{"formula": "Ca2AgCdO4", "sg": "C2/m", "xc": "PBE0", "formation energy [eV/atom]": -1.74}
{"formula": "Fe3Ti3N", "sg": "Fd-3m", "xc": "PBEsol", "formation energy [eV/atom]": -0.80}
{"formula": "ordered Ba0.5Sr0.5HfO3", "sg": "I-42m", "xc": "PBE", "formation energy [eV/atom]": -3.31}
{"formula": "VAg3O4", "sg": "Fdd2", "xc": "r²SCAN", "formation energy [eV/atom]": -1.18}